Simulation summary

Formula	Space group	Case	Theory	Net moment [μB/atom]
rhombohedral titanium gallium oxide (TiGaO3)	R3c	-	LDA	0.20
gadolinium yttrium bromide (GdYBr6)	-	isolated sheet, biaxially strained in plane by +1%	r²SCAN	0.88
orthorhombic vanadium tungsten silicide (VWSi4)	Amm2	-	PBE	0.09
orthorhombic vanadium tantalum selenide (VTaSe4)	Cmmm	-	r2SCAN+rVV10	0.31
tetragonal Eu-Bi compound EuBi3	P4/mmm	biaxially strained by -1.5% in the (001) plane	r²SCAN	0.00
tetragonal Mn-Fe-Ni compound MnFeNi6	P4/mmm	-	PBEsol	1.19
KScRu2O6	Amm2	-	PBEsol	0.15
MgCoMo2O8	C2/m	-	PBE+U	0.25
rhombohedral nickel tin oxide (NiSnO3)	R-3	-	PBE	0.40
orthorhombic Fe-Pt-Ni compound Fe2PtNi	Cmmm	ε_[001] = -3%, uniaxial	PBE	1.60
MnPSe3	R-3	+4.5% shear strain between [11-20] and [1-100]	LDA	0.00
monoclinic manganese tungsten oxide (MnWO4)	P2/c	antiferromagnetic order between adjacent (001) planes	HSE06	0.00
LuYCo4	F-43m	-2% uniaxial strain along [110]	PBE	0.62
Fe3TeO6	R3	-	PBE+U	0.40
monoclinic molybdenum fluoride (Mo2F5)	C2/c	in the unit cell of Cr2F5	HSE06	1.00
tetragonal Co-Ag-Cu compound CoAgCu2	P4/mmm	-	PBE	0.41